First-principles data

amorphous In84Sn16 oxide was studied in r²SCAN+rVV10 (remark: a learned potential made the glass), where its dielectric constant (electronic part) equals 4.52 and its static dielectric constant equals 15.3.
Within r²SCAN+rVV10, a-HfAlOx (Hf:Al = 63:37) (remark: a learned potential made the glass) is found to have a dielectric constant (electronic part) of 3.91 and a static dielectric constant of 17.1.
a-Ge–Te–Se (39 at.% Ge, 21 at.% Te and 40 at.% Se) was studied in r²SCAN+rVV10 (remark: a learned potential made the glass), where its dielectric constant (electronic part) equals 10.0 and its static dielectric constant equals 17.2.
a-ZrTiBiOx (Zr:Ti:Bi = 50:36:14) was studied in r²SCAN+rVV10 (remark: a learned potential made the glass), where its dielectric constant (electronic part) equals 5.10 and its static dielectric constant equals 28.9.
a-Sb–Se (45 at.% Sb and 55 at.% Se) was studied in r²SCAN+rVV10 (remark: a learned potential made the glass), where its dielectric constant (electronic part) equals 11.5 and its static dielectric constant equals 28.6.
a-TaTiOx (Ta:Ti = 52:48) was studied in r²SCAN+rVV10 (remark: a learned potential made the glass), where its dielectric constant (electronic part) equals 4.78 and its static dielectric constant equals 24.3.
Within r²SCAN+rVV10, a-NbBiLaZnOx (Nb:Bi:La:Zn = 47:24:15:14) (remark: a learned potential made the glass) is found to have a dielectric constant (electronic part) of 4.74 and a static dielectric constant of 32.2.
Within r²SCAN+rVV10, amorphous Si81La10B9 oxynitride with 77% N (remark: a learned potential made the glass) is found to have a dielectric constant (electronic part) of 3.79 and a static dielectric constant of 9.28.
amorphous hafnium titanium oxide (Hf₀.₉₃Ti₀.₀₇O₂) was studied in r²SCAN+rVV10 (remark: a learned potential made the glass), where its dielectric constant (electronic part) equals 4.43 and its static dielectric constant equals 19.9.
Within r²SCAN+rVV10, amorphous Si41H38N21 at 2.170 g/cm³ (remark: a learned potential made the glass) is found to have a dielectric constant (electronic part) of 6.13 and a static dielectric constant of 9.09.
Within r²SCAN+rVV10, a-Ge–Te–S (50 at.% Ge, 15 at.% Te and 35 at.% S) (remark: a learned potential made the glass) is found to have a dielectric constant (electronic part) of 12.9 and a static dielectric constant of 27.7.
a-Zn-Sn-O (cation ratio Zn:Sn = 65:35) was studied in r²SCAN+rVV10 (remark: a learned potential made the glass), where its dielectric constant (electronic part) equals 4.32 and its static dielectric constant equals 16.1.
amorphous Ge35As17Se48 was studied in r²SCAN+rVV10 (remark: a learned potential made the glass), where its dielectric constant (electronic part) equals 9.96 and its static dielectric constant equals 15.7.
Within r²SCAN+rVV10, amorphous Zr67Si33 oxynitride with 22% N (remark: a learned potential made the glass) is found to have a dielectric constant (electronic part) of 4.43 and a static dielectric constant of 16.8.
a-TaZnTiGeOx (Ta:Zn:Ti:Ge = 52:19:17:12) was studied in r²SCAN+rVV10 (remark: a learned potential made the glass), where its dielectric constant (electronic part) equals 4.29 and its static dielectric constant equals 18.8.
Within r²SCAN+rVV10, a-(Hf₀.₅₄Zr₀.₄₆)O₂ (remark: a learned potential made the glass) is found to have a dielectric constant (electronic part) of 4.54 and a static dielectric constant of 21.5.
Within r²SCAN+rVV10, amorphous Si91Ca9 oxynitride with 12% N (remark: a learned potential made the glass; the cells have voids) is found to have a dielectric constant (electronic part) of 2.43 and a static dielectric constant of 5.35.
Within r²SCAN+rVV10, a-SiLaZrOx (Si:La:Zr = 70:25:5) (remark: a learned potential made the glass) is found to have a dielectric constant (electronic part) of 2.81 and a static dielectric constant of 9.17.
amorphous In-doped ZnO (21 cation % In) was studied in r²SCAN+rVV10 (remark: a learned potential made the glass), where its dielectric constant (electronic part) equals 4.48 and its static dielectric constant equals 14.2.
Within r²SCAN+rVV10, amorphous Ge35As30S35 (remark: a learned potential made the glass) is found to have a dielectric constant (electronic part) of 10.5 and a static dielectric constant of 14.7.
Within r²SCAN+rVV10, amorphous Hf82Sc12Si6 oxynitride with 30% N (remark: a learned potential made the glass) is found to have a dielectric constant (electronic part) of 5.23 and a static dielectric constant of 24.4.
amorphous Hf57Si35Mg8 oxide was studied in r²SCAN+rVV10 (remark: a learned potential made the glass), where its dielectric constant (electronic part) equals 3.41 and its static dielectric constant equals 11.9.
Within r²SCAN+rVV10, a-AsSe (atomic ratio As:Se = 20:80) (remark: a learned potential made the glass) is found to have a dielectric constant (electronic part) of 7.90 and a static dielectric constant of 10.6.
a-HfNbLaOx (Hf:Nb:La = 73:17:10) was studied in r²SCAN+rVV10 (remark: a learned potential made the glass), where its dielectric constant (electronic part) equals 4.53 and its static dielectric constant equals 21.6.
a-Al-Si-O-N (cation ratio Al:Si = 56:44, N/(N+O) = 0.29) was studied in r²SCAN+rVV10 (remark: a learned potential made the glass), where its dielectric constant (electronic part) equals 3.07 and its static dielectric constant equals 7.63.
Within r²SCAN+rVV10, amorphous Zn33Sn26In21Ga20 oxide (remark: a learned potential made the glass) is found to have a dielectric constant (electronic part) of 4.14 and a static dielectric constant of 14.1.
Within r²SCAN+rVV10, amorphous Al40Hf38La22 oxide (remark: a learned potential made the glass) is found to have a dielectric constant (electronic part) of 3.77 and a static dielectric constant of 17.3.
Within r²SCAN+rVV10, a-HfLuLaOx (Hf:Lu:La = 50:28:22) (remark: a learned potential made the glass) is found to have a dielectric constant (electronic part) of 4.18 and a static dielectric constant of 19.7.
a-SiBGeOx (Si:B:Ge = 58:24:18) was studied in r²SCAN+rVV10 (remark: a learned potential made the glass; the cells have voids), where its dielectric constant (electronic part) equals 2.25 and its static dielectric constant equals 4.12.
Within r²SCAN+rVV10, a-Si-La-B-O-N (cation ratio Si:La:B = 71:21:8, N/(N+O) = 0.67) (remark: a learned potential made the glass) is found to have a dielectric constant (electronic part) of 3.95 and a static dielectric constant of 11.5.
Within r²SCAN+rVV10, an amorphous solid of 75.0% PbO, 25.0% Ga2O3 by moles (remark: a learned potential made the glass) is found to have a dielectric constant (electronic part) of 4.55 and a static dielectric constant of 17.5.